Computed values

When holes in AgZnPO4 in P21/c is calculated with HSE06 with spin–orbit coupling, the absolute Seebeck coefficient S(T = 300 K) at doping level N = 1e+18 cm⁻³ is 744 μV/K, the absolute Seebeck coefficient S(T = 300 K) at doping level N = 1e+19 cm⁻³ is 546 μV/K, the absolute Seebeck coefficient S(T = 300 K) at doping level N = 1e+20 cm⁻³ is 348 μV/K and the absolute Seebeck coefficient S(T = 300 K) at doping level N = 1e+21 cm⁻³ is 159 μV/K. When n-type carriers in 4H-Ge is calculated with r²SCAN with spin–orbit coupling (remark: The undoped crystal's own electrons and holes change the coefficient by 10 μV/K or more up to 10¹⁹ per cm³ at 600 K and up to 10¹⁹ at 900 K, and the second set's often at heavier doping and lower temperature too. Those values hang on the gap, and on giving electrons and holes the same relaxation time. r2SCAN usually makes a gap too narrow. HSE06 gives these bands a gap of 0.53 eV), the absolute Seebeck coefficient S(T = 300 K) at doping level N = 1e+18 cm⁻³ is -289 μV/K, the absolute Seebeck coefficient S(T = 300 K) at doping level N = 1e+19 cm⁻³ is -124 μV/K, the absolute Seebeck coefficient S(T = 300 K) at doping level N = 1e+20 cm⁻³ is -97 μV/K and the absolute Seebeck coefficient S(T = 300 K) at doping level N = 1e+21 cm⁻³ is -36 μV/K. We ran r²SCAN with spin–orbit coupling on electrons in K2Se3 in Cmc21 (remark: The undoped crystal's own electrons and holes change the coefficient by 10 μV/K or more up to 10¹⁸ per cm³ at 900 K, and the second set's often at heavier doping and lower temperature too. Those values hang on the gap, and on giving electrons and holes the same relaxation time. r2SCAN usually makes a gap too narrow. HSE06 gives these bands a gap of 1.49 eV) and found that its absolute Seebeck coefficient S(T = 300 K) at doping level N = 1e+18 cm⁻³ is -488 μV/K, its absolute Seebeck coefficient S(T = 300 K) at doping level N = 1e+19 cm⁻³ is -293 μV/K, its absolute Seebeck coefficient S(T = 300 K) at doping level N = 1e+20 cm⁻³ is -122 μV/K and its absolute Seebeck coefficient S(T = 300 K) at doping level N = 1e+21 cm⁻³ is -20 μV/K. When p-type transport in Ca5As3F in I4/mcm, No. 140 is calculated with HSE06 with spin–orbit coupling, the absolute Seebeck coefficient S(T = 300 K) at doping level N = 1e+18 cm⁻³ is 393 μV/K, the absolute Seebeck coefficient S(T = 300 K) at doping level N = 1e+19 cm⁻³ is 207 μV/K, the absolute Seebeck coefficient S(T = 300 K) at doping level N = 1e+20 cm⁻³ is 89 μV/K and the absolute Seebeck coefficient S(T = 300 K) at doping level N = 1e+21 cm⁻³ is 34 μV/K. We ran r²SCAN with spin–orbit coupling on p-type transport in CsAuS in Cmcm, No. 63 and found that its absolute Seebeck coefficient S(T = 300 K) at doping level N = 1e+18 cm⁻³ is 534 μV/K, its absolute Seebeck coefficient S(T = 300 K) at doping level N = 1e+19 cm⁻³ is 338 μV/K, its absolute Seebeck coefficient S(T = 300 K) at doping level N = 1e+20 cm⁻³ is 160 μV/K and its absolute Seebeck coefficient S(T = 300 K) at doping level N = 1e+21 cm⁻³ is 62 μV/K. When p-type transport in Rb3BAs2 in C2/c, No. 15 is calculated with r²SCAN with spin–orbit coupling, the absolute Seebeck coefficient S(T = 300 K) at doping level N = 1e+18 cm⁻³ is 595 μV/K, the absolute Seebeck coefficient S(T = 300 K) at doping level N = 1e+19 cm⁻³ is 398 μV/K, the absolute Seebeck coefficient S(T = 300 K) at doping level N = 1e+20 cm⁻³ is 213 μV/K and the absolute Seebeck coefficient S(T = 300 K) at doping level N = 1e+21 cm⁻³ is 78 μV/K. We ran HSE06 with spin–orbit coupling on electrons in Li3SbO4 in P2/c and found that its absolute Seebeck coefficient S(T = 300 K) at doping level N = 1e+18 cm⁻³ is -420 μV/K, its absolute Seebeck coefficient S(T = 300 K) at doping level N = 1e+19 cm⁻³ is -228 μV/K and its absolute Seebeck coefficient S(T = 300 K) at doping level N = 1e+20 cm⁻³ is -77 μV/K. When p-type transport in CuGaO2 in Pna21, No. 33 is calculated with r²SCAN with spin–orbit coupling (remark: The undoped crystal's own electrons and holes change the coefficient by 10 μV/K or more up to 10²⁰ per cm³ at 600 K and up to 10²¹ at 900 K, and the second set's often at heavier doping and lower temperature too. Those values, of which some even have their sign reversed, hang on the gap, and on giving electrons and holes the same relaxation time. r2SCAN usually makes a gap too narrow. HSE06 gives these bands a gap of 1.53 eV; The holes are so heavy that they may hop rather than move in bands, which the calculation assumes), the absolute Seebeck coefficient S(T = 300 K) at doping level N = 1e+18 cm⁻³ is 851 μV/K, the absolute Seebeck coefficient S(T = 300 K) at doping level N = 1e+19 cm⁻³ is 659 μV/K, the absolute Seebeck coefficient S(T = 300 K) at doping level N = 1e+20 cm⁻³ is 461 μV/K and the absolute Seebeck coefficient S(T = 300 K) at doping level N = 1e+21 cm⁻³ is 262 μV/K.